r²SCAN predicts that LaNi2Cu (R-3m) has an electric field gradient Vzz at La of -6.80 ×10²¹ V/m², a η of the EFG at La of 0.00, a magnitude of CQ(La) of 33.9 MHz, a La NQR frequency ν_NQR (highest line) of 7.26 MHz, an electric field gradient Vzz at Ni of 6.92 ×10²¹ V/m² and a η of the EFG at Ni of 0.00. r²SCAN predicts that Y₂Ni₄ZnSn₃ (P4̄m2) has a V/N of 18 Å3/atom. r²SCAN predicts that LaAu₂Al (Pnma) has a ħω_p (intraband, unscreened) of 2.73 eV, a smallest principal Drude plasma energy ħω_p of 2.65 eV, a lowest-energy plasmon of 12.24 eV, a localized surface plasmon resonance quality factor −ε1/ε2 at 633 nm of 0.17, a solar-weighted absorptance of an optically thick sample of 40 % and a T_lum (film thickness 10 nm) of 25 %. r²SCAN+rVV10 predicts that RbK₃Au₂Bi₂ (Pm) has an effective hole mass 14° away from the [101] direction of 1.4 m_e, a hole eff. mass (b direction) of 1.5 m_e and an effective hole mass 17° away from the [101̄] direction of 3.1 m_e. r²SCAN+rVV10 predicts that C₄H₈Cl₂N₈Zn (P1̄) has an electron effective mass at 3° from the a axis of 1.8 m_e and an electron effective mass m* along a direction tilted 4° from the reciprocal axis b* of 9.9 m_e. r²SCAN gives Ba₂AgZn₂ (C2/m) an interband contribution to ε2 at 3 eV of 4.0 and an interband contribution to ε2 at 5 eV of 3.2. r²SCAN gives Y₈ZnSe₄S₃ (R3̄m) an interband contribution to ε2 at 3 eV of 3.9 and an interband contribution to ε2 at 5 eV of 5.3. r²SCAN+rVV10 gives Cs₄K₃NaCl₈ (R3̄m) an energy above the ground-state hull of 49 meV atom⁻¹, an atomization energy per atom of 3.34 eV atom⁻¹ and a ρ of 2.90 g/cm³. r²SCAN+U+rVV10 predicts that Co₂(TeO₃)Cl₂ (P2₁/m) has a formation energy of -1.2 eV atom⁻¹. r²SCAN predicts that Ac₄RhO₇ (C2/m) has a calculated energy band gap of 0.0 eV. r²SCAN gives SrIrO3 (C2/c) an ε1 at 633 nm of 3.2 and an ε2 at 633 nm of 0.23. r²SCAN gives HfVIr (Imma) a ħω_p (intraband, unscreened) of 4.10 eV, a smallest principal Drude plasma energy ħω_p of 3.55 eV, a lowest-energy plasmon of 16.70 eV, a solar-weighted absorptance of an optically thick sample of 41 %, a T_lum (film thickness 10 nm) of 17 % and a hyperbolic window width of 0.00 eV.